Simulation summary

An O_i-O_i pair in InGaZnO4 in No. 10 (with its cations ordered, net spin 1 μB at charge +1 and 0 μB at charge 0) was studied in HISS (remark: one charge is never the lowest (negative U); the pair isn't bound at some charges; such values missed their lab check), where its energy released on relaxing charge state +1 from the equilibrium geometry of charge state 0 to its own equals 1.39 eV and its energy released on relaxing charge state 0 from the equilibrium geometry of charge state +1 to its own equals 2.04 eV.

Within HSE06, the Cd_Sn defect in rutile SnO2 (net spin 2 μB at charge 0 and 1 μB at charge -1) (remark: such values missed their lab check) is found to have an energy released on relaxing charge state 0 from the equilibrium geometry of charge state -1 to its own of 0.58 eV, an electron–phonon coupling strength (Huang–Rhys factor) in charge state 0, from the geometry of charge state -1 of 11, an energy of the effective phonon mode at charge 0, 1D configuration coordinate for the 0/-1 transition of 38 meV, an energy released on relaxing charge state -1 from the equilibrium geometry of charge state 0 to its own of 0.61 eV, an electron–phonon coupling strength (Huang–Rhys factor) in charge state -1, from the geometry of charge state 0 of 11 and an energy of the effective phonon mode at charge -1, 1D configuration coordinate for the 0/-1 transition of 41 meV.

Within HISS, the Cl_C defect in cubic diamond (C) (net spin 2 μB at charge +1 and 3 μB at charge 0) (remark: the spin is unsure; such values missed their lab check) is found to have an energy released on relaxing charge state +1 from the equilibrium geometry of charge state 0 to its own of 0.81 eV, an electron–phonon coupling strength (Huang–Rhys factor) in charge state +1, from the geometry of charge state 0 of 13, an energy of the effective phonon mode at charge +1, 1D configuration coordinate for the +1/0 transition of 64 meV, an energy released on relaxing charge state 0 from the equilibrium geometry of charge state +1 to its own of 0.89 eV, an electron–phonon coupling strength (Huang–Rhys factor) in charge state 0, from the geometry of charge state +1 of 13 and an energy of the effective phonon mode at charge 0, 1D configuration coordinate for the +1/0 transition of 67 meV.

The Li_Al defect in corundum (Al2O3) (net spin 0 μB at charge 0 and 1 μB at charge -1) was studied in HSE06 (remark: such values missed their lab check), where its energy released on relaxing charge state -1 from the equilibrium geometry of charge state 0 to its own equals 5.33 eV.